Computed values

Q: What does HSE06 give for H at an interstitial site in low-density amorphous InGaZnO4, ρ = 5.53 g cm⁻³ (EF = E_CBM, μ = ½E(H2)) (remark: a learned potential made the glass; not checked against measurements; some of its traps are shallow in r2SCAN, and may ionise in a larger cell)?
A: The σ(E_f) over sites, q = -1 is 0.37 eV.